Calculated properties

At the LAK on r2SCAN geometries level, an O atom (bonded to 2 In and 1 Zn; 3.34 Å from the defect) at interstitial H (charge -1; as H on metal; nearest metals Zn at 1.8 Å, In at 1.9 Å, Ga at 2.9 Å, Zn at 3.1 Å and In at 3.1 Å) in In-Ga-Zn oxide (amorphous, 3:2:1 metal atomic ratio) (remark: such values missed their lab check; a learned potential made the glass; usually not the lowest form at this charge) shows a quadrupole coupling C_Q of ¹⁷O of 4.58 MHz. According to r2SCAN+rVV10, one Ru atom on free-standing monolayer 1H-WSe2 with one Se vacancy in the upper face (at the transition state for passing through) has a deformation energy of the sheet of 5.96 eV. At the r2SCAN+rVV10 level, octafluorocyclobutane adsorbed on amorphous SiO2 with 4.1 OH per nm² (adsorbed as the whole molecule, 0.69 per square nanometre) (remark: one small patch, and a learned potential made the glass; the surface is metastable, as it has a lower form) shows a net Bader charge on the adsorbate of -0.03 e and a vacuum level shift on adsorption of -0.03 eV. At the r²SCAN level, zinc-site lanthanum in ZnInGaO4 (R3m) shows a Bader charge of the La atom (defect charge +1) of 2.09 e. According to ωB97M-V/SMD//B3LYP-D4 with 12 explicit outer waters plus a DLPNO-CCSD(T) correction found without them, [Ga(H2O)6]³⁺ + CN⁻ ⇌ [Ga(CN)(H2O)5]²⁺ + H2O in water (ligand, in any protonation state: cyanide) (remark: the same calculation in ωB97M-V/SMD missed its lab check; the method's mean absolute error on like measurements is 2.3 log units) has a log10 of the binding constant at 25 °C of 9.5. At the transition-state theory on rev-vdW-DF2//r2SCAN+rVV10 level, the reaction benzotriazole → C6H4N3* + H* (by N-H scission) on amorphous HfO2 with 6.7 OH per nm² (1.19 nm² cell, gas at 10 Pa) (remark: this method missed its lab check on sticking probabilities; one patch of a glass that a learned potential made; the product can fall back, so it assumes a further step that takes 1 s) shows a log10 of the net rate per site in s⁻¹, ignoring competing reactions (150 °C) of -1.7, a log10 of the net rate per site in s⁻¹, ignoring competing reactions (250 °C) of -3.2, a log10 of the net rate per site in s⁻¹, ignoring competing reactions (350 °C) of -5.1 and a log10 of the net rate per site in s⁻¹, ignoring competing reactions (450 °C) of -6.5. At the scalar-relativistic r2SCAN level, an isolated pair of neutral Ne and Ge atoms (lowest electronic state found, the interaction energy over the bare nuclei's repulsion) (remark: not checked against measurements) shows a screening function (1.6 Å apart) of 0.00111, a screening function (1.8 Å apart) of 0.000553, a screening function (2 Å apart) of 0.000267, a screening function (2.2 Å apart) of 0.000119, a screening function (2.4 Å apart) of 4.46e-05 and a screening function (2.6 Å apart) of 9.2e-06. According to LAK on r2SCAN geometries, an O atom (bonded to 2 Ga and 1 Zn at 1.79 to 1.95 Å) in In-Ga-Zn oxide (amorphous, 1:4:1 metal atomic ratio) (quenched sample no. 2, free of defects) (remark: such values missed their lab check; a learned potential made the glass) has a quadrupole coupling C_Q of ¹⁷O of 4.25 MHz.